- La₈BiS₇ (lanthanum bismuth sulfide) (Fm3̄m, #225): r2SCAN, with independent particles optical constant k of the film at 193 nm 1.78, thin-film refractive index (n) at λ = 193 nm 2.06, thickness needed to block 193 nm light to OD 3 59 nm
- InSb₃O₆ (P2₁/c, #14): r2SCAN+rVV10 with the gap of HSE06, with independent particles optical constant k of the film at 193 nm 1.13, thin-film refractive index (n) at λ = 193 nm 2.24
- SrHoNiH5 (P21/c): r2SCAN with the gap of HSE06, with independent particles optical constant k of the film at 193 nm 1.00, thin-film refractive index (n) at λ = 193 nm 2.14
- HgGeTe (P3m1): r2SCAN, with independent particles optical constant k of the film at 193 nm 1.60, thin-film refractive index (n) at λ = 193 nm 0.74, thickness needed to block 193 nm light to OD 3 72 nm